Calculated properties

At the PET-OMat-S (machine-learned potential) level, trigonal NbSiC2 (P3m1) shows a V/N of 12.5 Å³/atom.